[hybrid DFT (HSE06)] TiNiSnS3 (P21/m), atomically thin sheet, 1L nanosheet: calculated band gap = 0.0 eV
[DFT (r2SCAN)] SrAuBi2, (100) slab, approximately 7 Å thick, indexed in the ordered unit cell, with Ba on the outermost Sr sites: calculated band gap = 0.0 eV
[HSEsol] La8Zn (I4/mmm): calculated band gap = 0.0 eV
[optB88-vdW] ordered In0.5Al0.5N (Pna21): calculated band gap = 1.7 eV; vs lab value: In0.5Al0.5N (alloy, wurtzite, P63mc): optical gap 2.56 eV (film, sputtered on sapphire, degenerate n-type 10^20-10^21 cm-3, Burstein-Moss shifted)
[DFT-PBEsol] BaCaCuO3 (C2/m), (100) surface plane, thickness t = 18.6 Å: calculated band gap = 0.0 eV
[DFT (LDA)] Al2SbAs (Cmmm): calculated band gap = 0.8 eV
[DFT (r2SCAN)] CsSnBiI4Br2 (Cc): calculated band gap = 2.7 eV
[hybrid DFT (HSE06)] ScWN3 (P21/m), (001) surface plane, thickness t = 15.0 Å: calculated band gap = 2.7 eV